First-principles data

r2SCAN meta-GGA predicts that the (110) surface of orthorhombic Al8In8BeZn7O32 (Fmm2, no. 42) has a surface energy of 1.25 J/m2.
optB86b-vdW predicts that monoclinic ScP5 (P21/m, no. 11) has a density of 3.01 g/cm³ and an energy above competing phases of 30 meV/atom.
r²SCAN+rVV10 gives a neutral Te vacancy in In4Te3 (Pnnm) (Te-rich) a formation energy of 1.98 eV.
r2SCAN meta-GGA predicts that ScTi3N4 (R-3m) has a density of 5.14 g/cm³, an energy above competing phases of 3 meV/atom, a cohesive energy of 6.66 eV/atom and a states at Fermi level of 0.34 per eV per atom.
r2SCAN meta-GGA predicts that the (0001) surface of hexagonal Ru7B3 (P63mc, no. 186) has a surface energy of 2.72 J/m2.
r²SCAN+U gives BiMgVO5 (P21/c) a shear modulus of 44 GPa and a Young's modulus of 111 GPa.
r²SCAN+U predicts that rutile germanium dioxide (P42/mnm, no. 136) has a magnetic moment of 0.00 μB/atom.
r2SCAN meta-GGA predicts that the (110) surface of C15 yttrium dialuminide has a work function of 3.94 eV.
r²SCAN+rVV10 gives monoclinic Bi4Sb2S9 (P21/m, no. 11) a shear modulus of 19 GPa and a Young's modulus of 48 GPa.
r2SCAN meta-GGA predicts that the (110) surface of NbV3C2 (Imma) has a surface energy of 2.66 J/m2.
RPBE gives the (11-23) surface of Hf3O (R-3c) an adsorption energy of H by RPBE of -1.07 eV.
r2SCAN meta-GGA predicts that orthorhombic MoU2 (Fmmm, no. 69) has a magnetic moment of 0.00 μB/atom.
HSE06 hybrid DFT gives rhombohedral Ti2MnMgO6 (R3, no. 146) a calculated least direct gap of 3.40 eV.
r2SCAN meta-GGA predicts that the (010) surface of orthorhombic Sn3In3La2 (Pmmm, no. 47) has a surface energy of 0.76 J/m2.
HSE06 hybrid DFT gives ThNb2N4 (Cmcm) a calculated band gap of 0.00 eV.
BEEF-vdW, on RPBE's structures predicts that the (001) surface of orthorhombic Ir2Tc (Cmcm, no. 63) has an adsorption energy of O by BEEF-vdW of -0.45 eV, an adsorption energy of CO by BEEF-vdW of -1.76 eV and an adsorption energy of O less that of CO by BEEF-vdW of 1.32 eV.